Q: What does r2SCAN+rVV10//rev-vdW-DF2 give for the surface reaction Rh(CH3)(CO)2_ads → Rh(CO)2_ads + CH3_ads at the Al/Rh-terminated (110) surface of RhAl (remark: this method puts whole depositions too far uphill)?
A: The ΔE of reaction with adsorbates at infinite separation is -0.52 eV.

Q: What does r2SCAN+rVV10//rev-vdW-DF2 give for the reaction AlH3(N(CH3)3)* → AlH2(N(CH3)3)* + H* on Mo(110) (remark: this method puts whole depositions too far uphill)?
A: The ΔE of reaction with adsorbates at infinite separation is -0.16 eV.

Task: estimate the rev-vdW-DF2 on r2SCAN+rVV10 geometries result for the reaction B-O + H2 → B-H + H-O of one molecule with one B-O bond in BPSG with an atomic ratio B:P:Si = 3:2:14 (modeled as Si28B6P4O75) (one representative bond, r = 1.37 Å, attacked atom B (neighbors O ×3), leaving atom O (neighbors B ×1, Si ×1, bond angle 138°)) (remark: the same calculation in r2SCAN+rVV10 missed its lab check on reaction energies; the glass is a bond-switching model).
Answer: energy of reaction from the separated gas molecule and glass, negative when energetically favored 0.95 eV

Q: What does optB88-vdW//rev-vdW-DF2 give for the reaction Al(CH3CH(CH2)CH3)2(Me-amd)* → Al(CH3CH(CH2)CH3)(Me-amd)* + CH3CH(CH2)CH3* on Al/Co-terminated CoAl(110) (Me-amd: N,N'-dimethylacetamidinate) (remark: this method puts whole depositions too far uphill; the program warned about an electronic state)?
A: The ΔE of reaction with adsorbates at infinite separation is -0.40 eV.

Task: estimate the ωB97M-V//r2SCAN+rVV10 result for the reaction N-H* + HfCl4 → N-HfCl3* + HCl on amorphous Si3N4 with 4.3 × 10¹⁴ F/cm² and 4.3 × 10¹⁴ NH/cm² (in-plane cell area 1.16 nm²) (remark: not checked against measurements; its edge-sharing tetrahedra may be unusually reactive; one patch of a glass that a learned potential made; the slab has a lower form).
Answer: E(adsorbed products) − E(separated reactants) -0.07 eV, E(separated products) − E(separated reactants) 0.26 eV and gaseous product desorption energy 0.33 eV

Q: What does r2SCAN+rVV10//rev-vdW-DF2 give for Ru(10-11): Ru(CH2C(CH)CH2)(CO)3* -> Ru(CO)3* + CH2C(CH)CH2* (remark: this method puts whole depositions too far uphill; a ligand is bound by another atom than usual)?
A: The ΔE of reaction with adsorbates at infinite separation is -0.02 eV.

Task: estimate the r2SCAN+rVV10//rev-vdW-DF2 result for SiCl3I* dissociation into SiCl2I* and Cl* on the Si-terminated C49-TiSi2(021) surface (a < c < b) (remark: not checked against measurements; the surface itself rearranges; a bond is so stretched that an adsorbate may be little more than its pieces).
Answer: ΔE of reaction with adsorbates at infinite separation -1.41 eV

Q: What does optB88-vdW//rev-vdW-DF2 give for the CH2CH* fragmentation step giving CH2* + CH* on a θ-CuAl2(001) slab terminated by Al (remark: not checked against measurements)?
A: The ΔE of reaction with adsorbates at infinite separation is -0.41 eV.

Q: What does optB88-vdW//rev-vdW-DF2 give for the reaction NH2* → NH* + H* on Al-terminated Al3Ta(110) (remark: not checked against measurements)?
A: The ΔE of reaction with adsorbates at infinite separation is 0.28 eV.

Task: estimate the r2SCAN+rVV10 result for the reaction CH3* + H* → CH4(g) (recombinative desorption) at the two atoms of one dimer (Ge-CH3 and Ge-H) on H/Si(001)-(2×1), H-covered everywhere but the reaction site (in-plane supercell area 2.36 nm²) (remark: not checked against measurements).
Answer: ΔE_rxn (separated products) 1.18 eV, surface reaction energy excluding product desorption 1.00 eV and ΔE_des of the gaseous product 0.18 eV

Q: What does r2SCAN+rVV10 give for the reaction SiH2CH3* + H* → SiH2* + CH4(g) (elimination from an adsorbed fragment; the group's CH3 leaves with the other site's H) at two bonded surface atoms (Si-SiH2CH3 and Si-H) on otherwise H-covered Si(110) (1.25 nm² cell) (remark: not checked against measurements; the path's product lies well above the lowest)?
A: The reaction energy (to the adsorbed products, before desorption) is 2.20 eV.

Q: What does RPBE//rev-vdW-DF2 give for cyclo[C(CHCH3)CHCHCHCH]* → cyclo[C(CHCH2)CHCHCHCH]* + H* on Ir(211) (remark: not checked against measurements)?
A: The ΔE of reaction with adsorbates at infinite separation is -0.53 eV.

Task: estimate the optB88-vdW//rev-vdW-DF2 result for Al(C2H5)I* → Al(C2H5)* + I* on Al/Sc-terminated Al3Sc(111) (remark: this method puts whole depositions too far uphill).
Answer: ΔE of reaction with adsorbates at infinite separation -0.10 eV

Task: estimate the optB88-vdW//rev-vdW-DF2 result for the reaction Co(CH3C(O)CHC(CH2)O)* → Co* + CH3C(O)CHC(CH2)O* on Co/Si-terminated CoSi(100) (remark: this method puts whole depositions too far uphill).
Answer: ΔE of reaction with adsorbates at infinite separation 0.38 eV

Task: estimate the rev-vdW-DF2//r2SCAN+rVV10 result for the ligand transfer F* + AlCl(CH3)2 → Cl* + AlF(CH3)2, which hands Cl to a top Al atom (originally bonded to 3 O and 3 F; already with 2 Cl in place of as many F) on fluorine-passivated α-Al2O3(0001) with 15.3 fluorine atoms per nm² (1.37 nm² slab cell) (remark: not checked against measurements; a surface atom is also pulled from its site; the product has a lower form).
Answer: energy of reaction between the separated reactants and the separated products 1.35 eV and energy change on desorption of the gaseous product 1.44 eV

Q: What does RPBE//rev-vdW-DF2 give for CH3CH(ads) → CH3C(ads) + H(ads) on the Rh(211) surface (remark: not checked against measurements)?
A: The ΔE of reaction with adsorbates at infinite separation is -0.47 eV.

Task: estimate the ωB97M-V//r2SCAN+rVV10 result for the reaction O-H* + MoO2Cl2 → O-MoO2Cl* + HCl at a full inhibitor layer of 1,3-dimethylimidazol-2-ylidene (bound by IMe + H* → C5H9N2*; 0.7 per nm²) on amorphous SiO2 with 4.1 OH/nm² (in-plane cell area 1.45 nm²) (remark: not checked against measurements; includes a rearrangement of the surface; one patch of a glass that a learned potential made; the slab has a lower form).
Answer: E(separated products) − E(separated reactants) -0.09 eV

Q: What does RPBE//rev-vdW-DF2 give for *SiClN(CH3)2 → *N(CH3)2 + *SiCl on the Si-terminated (112) facet of tetragonal-phase MoSi2 (remark: not checked against measurements; the surface itself rearranges)?
A: The ΔE of reaction with adsorbates at infinite separation is -0.23 eV.

Task: estimate the RPBE//rev-vdW-DF2 result for CH3NC(CH2)NCH2(ads) → CH3NC(CH2)N(ads) + CH2(ads) on NiSi2(111) with Si termination (remark: not checked against measurements).
Answer: ΔE of reaction with adsorbates at infinite separation 0.20 eV

Q: What does rev-vdW-DF2 give for the reaction Al(CH3)ClI* → Al(CH3)Cl* + I* on Al-terminated Al3Ti(110) (remark: this method puts whole depositions too far uphill)?
A: The ΔE of reaction with adsorbates at infinite separation is 0.05 eV.

Task: estimate the r2SCAN+rVV10 result for the reaction [C6H13S]* + Hf(NMe2)4 → NMe2* + [C6H13S]Hf(NMe2)3 (Hf(NMe2)4 = tetrakis(dimethylamido)hafnium) at a full inhibitor layer of hexanethiol (bound by HexSH + OH* → C6H13S* + H2O; 4.2 per nm²) on amorphous HfO2 with 6.7 OH/nm² (in-plane cell area 1.19 nm²) (remark: not checked against measurements; one patch of a glass that a learned potential made; the separated products may be too high).
Answer: E(separated products) − E(separated reactants) 1.87 eV

Q: What does PBE0-D3(BJ) on r2SCAN+rVV10 geometries give for the reaction Zr-O + H2 → Zr-H + H-O of one molecule with one Zr-O bond in ZrO2 with an amorphous structure (one bond chosen as representative, 2.12 Å long, coordination 7 O at the attacked Zr and 3 Zr at the leaving O, angles to the bond at that O 107° and 108°) (remark: the same calculation in r2SCAN+rVV10 missed its lab check on reaction energies; a learned potential made the glass; other bonds change too; the search is unsure in glasses with a metal; the attacked bond doesn't fully break)?
A: The energy of reaction from the separated gas molecule and glass, negative when energetically favored is 1.43 eV.

Q: What does RPBE//rev-vdW-DF2 give for the reaction Ti(N(CH3)2)2(NH)Cl* → Ti(N(CH3)2)2(HCl)N* on N/Ti-terminated TiN(100) (remark: this method puts whole depositions too far uphill)?
A: The ΔE of reaction with adsorbates at infinite separation is 4.68 eV.

Task: estimate the rev-vdW-DF2 result for SiH3CH3(ads) → CH3(ads) + SiH3(ads) on Mo3Si(110) with Si termination (remark: not checked against measurements).
Answer: ΔE of reaction with adsorbates at infinite separation 0.18 eV

Q: What does RPBE//rev-vdW-DF2 give for the dissociation of adsorbed NHN into adsorbed N2 and H on Mo/N-terminated β-Mo2N(001) (remark: not checked against measurements)?
A: The ΔE of reaction with adsorbates at infinite separation is -0.20 eV.

Q: What does rev-vdW-DF2 give for the dissociation of SiH3OC(CH3)(CHC(CH3)(O))* into acac* and SiH3* on Si-terminated IrSi(011) (b < a < c setting) (acac: acetylacetonate) (remark: not checked against measurements; a lower, chelated state may have been missed)?
A: The ΔE of reaction with adsorbates at infinite separation is -1.30 eV.

Task: estimate the optB88-vdW//rev-vdW-DF2 result for the reaction Co(CH3N(CH3)CH2CHN(CH3)CH3)Cl* → Co(CH3N(CH3)CH2CHN(CH3)CH3)* + Cl* on Co(0001) (remark: this method puts whole depositions too far uphill).
Answer: ΔE of reaction with adsorbates at infinite separation -0.19 eV

Task: estimate the PBE0-D3(BJ) on r2SCAN+rVV10 geometries result for the reaction Si-O + HF → Si-F + H-O of one molecule with one Si-O bond in Hf2Si2O5N2 with an amorphous structure (attack on Si bonded to 1 O and 3 N, cleaving one typical 1.63 Å bond to O that bridges 2 Si at 132°) (remark: the same calculation in r2SCAN+rVV10 missed its lab check on reaction energies; a learned potential made the glass; the search is unsure in glasses with a metal; the molecule splits at another bond first; the attacked bond doesn't fully break).
Answer: energy of reaction from the separated gas molecule and glass, negative when energetically favored 0.26 eV

Task: estimate the rev-vdW-DF2//r2SCAN+rVV10 result for the reaction [S]* + HfI4 → I* + [S]HfI3* at a full inhibitor layer of butanethiol (bound by BuSH → C4H9* + S* + ½ H2; 2.7 per nm²) on clean W(110) (in-plane cell area 1.48 nm²) (remark: not checked against measurements).
Answer: E(adsorbed products) − E(separated reactants) -0.68 eV and E(separated products) − E(separated reactants) 3.51 eV

Task: estimate the RPBE//rev-vdW-DF2 result for the cleavage of adsorbed C2H4 into 2 surface-bound CH2 fragments on the Si-terminated (210) facet of TiSi (unit cell with b < c < a) (remark: not checked against measurements).
Answer: ΔE of reaction with adsorbates at infinite separation -0.13 eV

Task: estimate the rev-vdW-DF2 result for dissociation of adsorbed C2H4 into 2 adsorbed CH2 on the Si-terminated NbSi2(10-12) surface (remark: not checked against measurements).
Answer: ΔE of reaction with adsorbates at infinite separation -0.31 eV

Q: What does RPBE//rev-vdW-DF2 give for the elementary step CCN* → CN* + C* on NiSi(111) with mixed Ni/Si termination (remark: not checked against measurements; the surface itself rearranges)?
A: The ΔE of reaction with adsorbates at infinite separation is 0.28 eV.